Crystal & Symmetry & System & Theory & Result \\
\hline
intermetallic Sc$_4$PtCu$_2$Al & R$\bar{3}$m, #166 & (11$\bar{2}$0) slab, 4.6-Å-thick slab & r2SCAN & avg. NN distance r$_{NN}$ 2.645 Å; separation of the film's two opposite outermost atomic planes 2.952 Å; closest atom–atom distance 2.621 Å \\
potassium calcium tin sulfide K$_2$CaSn$_2$S$_4$ & C2/m, #12 & (010) slab, 4.0-Å-thick slab & HSE06 & avg. NN distance r$_{NN}$ 2.593 Å; separation of the film's two opposite outermost atomic planes 4.484 Å; closest atom–atom distance 2.406 Å \\
niobium iridium sulfide Nb$_2$IrS$_6$ & C2/m, #12 & freestanding sheet, N = 2 layers & r2SCAN+D3(BJ) & avg. NN distance r$_{NN}$ 2.410 Å; thickness excluding van der Waals radii 9.203 Å; average layer spacing d$_{avg}$ 6.035 Å \\
Sc$_3$GeS$_2$ & P$\bar{3}$m1, #164 & (11$\bar{2}$0) slab, 7.4-Å-thick slab & r2SCAN & avg. NN distance r$_{NN}$ 2.567 Å; separation of the film's two opposite outermost atomic planes 6.227 Å; closest atom–atom distance 2.492 Å \\
silver oxide Ag$_3$O$_4$ & - & thin (010)-oriented layer, about 9 Å thick, with nitrogen in place of the outermost oxygen & PBEsol & avg. NN distance r$_{NN}$ 1.997 Å; thickness excluding van der Waals radii 7.689 Å; nearest-neighbour distance from a substitution site to the rest of the slab 1.966 Å \\
intermetallic BaAuSn$_3$ & I4mm, #107 & (100) slab, 5.0-Å-thick slab & r2SCAN & avg. NN distance r$_{NN}$ 2.942 Å; separation of the film's two opposite outermost atomic planes 3.338 Å; closest atom–atom distance 2.742 Å \\
TiNbMoCo & Imm2 & (100) surface, 8.0 Å film & PBEsol & avg. NN distance r$_{NN}$ 2.501 Å; separation of the film's two opposite outermost atomic planes 6.299 Å; closest atom–atom distance 2.390 Å \\
UB$_2$O$_6$ & C2, #5 & freestanding sheet, N = 2 layers & r2SCAN+D3(BJ) & avg. NN distance r$_{NN}$ 1.482 Å; thickness excluding van der Waals radii 7.845 Å; average layer spacing d$_{avg}$ 4.373 Å \\
calcium lead bromide Ca$_2$PbBr$_6$ & P$\bar{3}$1m, #162 & (10$\bar{1}$1) slab, 9.0-Å-thick slab & HSE06 & avg. NN distance r$_{NN}$ 2.845 Å; separation of the film's two opposite outermost atomic planes 8.062 Å; closest atom–atom distance 2.772 Å \\
ScPt2Si & Cmcm & (010) surface, 14.6 Å film & r2SCAN & avg. NN distance r$_{NN}$ 2.516 Å; separation of the film's two opposite outermost atomic planes 13.36 Å; closest atom–atom distance 2.388 Å \\
scandium silver carbide Sc$_2$Ag$_2$C & R$\bar{3}$m, #166 & (10$\bar{1}$1) slab, 11.2-Å-thick slab & r2SCAN & avg. NN distance r$_{NN}$ 2.456 Å; separation of the film's two opposite outermost atomic planes 9.915 Å; closest atom–atom distance 2.177 Å \\
titanium tungsten silicide Ti$_2$WSi$_2$ & - & thin (101)-oriented layer, ~11 Å thick, indexed on the ordered crystal's axes, outermost Ti replaced by Hf & PBEsol & avg. NN distance r$_{NN}$ 2.467 Å; thickness excluding van der Waals radii 10.02 Å; nearest-neighbour distance from a substitution site to the rest of the slab 2.544 Å \\